Calculated properties

Within r²SCAN with the coupling to phonons, W2CoB2 [Immm] is found to have a γ (r2SCAN) of 7.93 mJ/(mol K²).